First-principles data

DFT (r2SCAN) run on MgCrSe₂ (magnesium chromium selenide) (P4/mmm) finished: avg. Im ε_inter for λ from 800 to 2500 nm = 7.6
r2SCAN+rVV10 run on RbSrInCl₆ (rubidium strontium indium chloride) (P-31c) finished: energy above hull (E_hull) = 52 meV per atom, E_coh per atom = 3.60 eV per atom, ρ = 2.84 g cm⁻³
r2SCAN+U shifted to the HSE06 gap run on KLiMn2Si4O12 (C2/m) finished: real part of the refractive index at 589 nm with the electric field 32° off the a axis = 1.62, principal index of refraction at λ = 589 nm with vibration direction 24° from c = 1.73, refractive index along the b axis at 589 nm = 1.77 [experiment: refractive index 1.785 (norrishite 1M, single crystal, at 589 nm, greatest principal value)]
DFT (r2SCAN) run on Zr₆Co₂₃ intermetallic (Fm-3m) finished: average Bader volume per Zr atom = 14.8 Å^3, average Bader volume per Co atom = 12.6 Å^3
DFT (r2SCAN) run on Sc2RhPt9 (P4/mmm) finished: mean atomic volume = 15.5 Å³/atom
DFT (r2SCAN) run on PdCl₃ (palladium chloride) (C2/c) finished: effective hole mass m_h parallel to [10−1] = 0.92 m0, b-axis hole mass m_h,b = 1.8 m0, hole effective mass at 26° from the a* axis = 6.7 m0
DFT (r2SCAN) run on Zr2Ni2Zn (Immm) finished: g(E_F) = 0.84 per eV per atom
DFT (r2SCAN) run on Heusler LiAg₂Sn (Fm-3m) finished: color coordinate L* = 67, a* = -9, b* value = -17, chroma C* = 19